compound	symmetry	case	theory	remark	result
S<sub>8</sub>SnTaV<sub>2</sub>	P2/m, no. 10	-	SCAN+rVV10	-	density of states within about 0.4 eV of the Fermi energy 0.301 states/eV per atom; spin polarization near E<sub>F</sub> 79.05 %; maximum local spin moment 1.646 μB
L21 AlCu<sub>2</sub>Sc	-	neutral antisite Al on the Cu sublattice (Al<sub>Cu</sub>), 32 atoms per supercell	DFT-HSE06	-	density of states within about 0.4 eV of the Fermi energy 0.215 states/eV per atom
Se<sub>3</sub>Sn<sub>2</sub>	R-3m, no. 166	neutral missing Sn atom (v<sub>Sn</sub>), 35 atoms per supercell	rVV10	-	density of states within about 0.4 eV of the Fermi energy 0.447 states/eV per atom
Ti<sub>6</sub>Zn<sub>7</sub>	R-3m, no. 166	-	DFT-r2SCAN	-	density of states within about 0.4 eV of the Fermi energy 0.661 states/eV per atom; spin polarization near E<sub>F</sub> 2.03 %; maximum local spin moment 1.250 μB
W2MoSi5C8	R3m	N substituting for C (site 7 of 8), 12.5% N	DFT-HSE06	-	density of states within about 0.4 eV of the Fermi energy 0.291 states/eV per atom
CuPd<sub>6</sub>Pt	Fm-3m, no. 225	neutral missing Pd atom (v<sub>Pd</sub>), 32 atoms per supercell	DFT-PBEsol	-	density of states within about 0.4 eV of the Fermi energy 1.371 states/eV per atom
GaRhZn<sub>2</sub>	P4/mmm, no. 123	neutral missing Zn atom (v<sub>Zn</sub>), 32 atoms per supercell	HSE03	-	density of states within about 0.4 eV of the Fermi energy 0.324 states/eV per atom
Al<sub>4</sub>Cu<sub>7</sub>Ga	P-1, no. 2	neutral missing Cu atom (v<sub>Cu</sub>) (next to 5 Al, 6 Cu and 1 Ga), 24 atoms per supercell	DFT-PBEsol	-	density of states within about 0.4 eV of the Fermi energy 0.238 states/eV per atom
ZrTe2	P63mc	Y substituting for Zr, 12.5% Y	DFT (LDA)	-	density of states within about 0.4 eV of the Fermi energy 0.294 states/eV per atom
Al<sub>3</sub>Np	Pm-3m, no. 221	Ca dopant on a Np site (Ca<sub>Np</sub>), substituted fraction x = 1/8	DFT-HSE06	not the ground state	density of states within about 0.4 eV of the Fermi energy 0.583 states/eV per atom; spin polarization near E<sub>F</sub> 39.08 %; M<sub>tot</sub> per cell 26.36 μB; maximum local spin moment 3.456 μB
Al<sub>2</sub>I<sub>2</sub>La<sub>3</sub>	P-1, no. 2	neutral antisite Al on the I sublattice (Al<sub>I</sub>) (next to 5 La), 28 atoms per supercell	DFT-PBEsol	-	density of states within about 0.4 eV of the Fermi energy 0.742 states/eV per atom
C<sub>2</sub>HfTi<sub>3</sub>	P-3m1, no. 164	-	DFT-r2SCAN	-	density of states within about 0.4 eV of the Fermi energy 0.736 states/eV per atom
ScCoFeGe2	I-4m2, No. 119	nickel at the iron position (NiFe), substitution level 1/5	DFT-r2SCAN	-	density of states within about 0.4 eV of the Fermi energy 0.604 states/eV per atom
Hf<sub>6</sub>N<sub>5</sub>	C2/m, no. 12	-	DFT-r2SCAN	-	density of states within about 0.4 eV of the Fermi energy 0.332 states/eV per atom
Co<sub>2</sub>FeMn	I-4m2, no. 119	Ni dopant on a Co site (Ni<sub>Co</sub>) (site 2 of 2), x_Ni = 25%	DFT-PBEsol	doubtful	density of states within about 0.4 eV of the Fermi energy 1.177 states/eV per atom; spin polarization near E<sub>F</sub> -25.48 %; M<sub>tot</sub> per cell 2.096 μB; maximum local spin moment 2.341 μB
HfN<sub>5</sub>NbZr<sub>3</sub>	Cm, no. 8	C dopant on a N site (C<sub>N</sub>) (site 5 of 5), substituted fraction x = 1/15	DFT-r2SCAN	-	density of states within about 0.4 eV of the Fermi energy 0.322 states/eV per atom
LaLiSn<sub>2</sub>	Cmcm, no. 63	-	DFT-HSE06	-	density of states within about 0.4 eV of the Fermi energy 0.232 states/eV per atom
Ni<sub>2</sub>P<sub>2</sub>U	I4/mmm, no. 139	neutral missing Ni atom (v<sub>Ni</sub>), 25 atoms per supercell	optPBE-vdW	-	density of states within about 0.4 eV of the Fermi energy 1.269 states/eV per atom; spin polarization near E<sub>F</sub> 44.63 %; M<sub>tot</sub> per cell 8.446 μB; maximum local spin moment 1.709 μB
CsF<sub>6</sub>Pd	R-3m, no. 166	-	DFT-PBEsol	-	density of states within about 0.4 eV of the Fermi energy 0.970 states/eV per atom
SeSi<sub>2</sub>TeZr<sub>2</sub>	P4mm, no. 99	S dopant on a Se site (S<sub>Se</sub>), x_S = 25%	DFT-r2SCAN	doubtful: differences from other cells or methods may come from unequal k-meshes, smearings or other settings	density of states within about 0.4 eV of the Fermi energy 0.167 states/eV per atom
Ag<sub>3</sub>La<sub>5</sub>	P4/mmm, no. 123	-	DFT-r2SCAN	-	density of states within about 0.4 eV of the Fermi energy 1.162 states/eV per atom
Co<sub>5</sub>Mg<sub>2</sub>Ru<sub>3</sub>Zr<sub>6</sub>	Pm, no. 6	-	DFT-PBEsol	-	density of states within about 0.4 eV of the Fermi energy 0.576 states/eV per atom; spin polarization near E<sub>F</sub> 7.94 %; maximum local spin moment 0.390 μB; mixing enthalpy with respect to R-3m MgZr<sub>3</sub>Ru<sub>4</sub> and R-3m MgZr<sub>3</sub>Co<sub>4</sub> -4.55 meV atom⁻¹
AgNi<sub>8</sub>Y<sub>3</sub>	R3m, no. 160	Sr dopant on an Y site (Sr<sub>Y</sub>) (next to 12 Ni and 4 Y), substituted fraction x = 1/9	BEEF-vdW	-	density of states within about 0.4 eV of the Fermi energy 0.845 states/eV per atom
Ag<sub>6</sub>Al<sub>5</sub>	Cm, no. 8	Ge dopant on an Al site (Ge<sub>Al</sub>) (next to 4 Ag and 8 Al), substituted fraction x = 1/15	DFT-r2SCAN	-	density of states within about 0.4 eV of the Fermi energy 0.298 states/eV per atom